When interstitial F at the coincidence interface of tetragonal MoSi2(110) with Ti-terminated TiN(111) (one solute atom per 0.71 nm², matched at 4:9 surface cells, rotated by 0.1°, TiN strained by 0.9% and 0.6%) is calculated with r2SCAN (remark: not checked against measurements; an idealized interface, with no sites tried inside the TiN), the segregation energy for the energetically preferred site, interstitial solute in bulk MoSi2 as reference (negative = stable segregation) is -4.29 eV.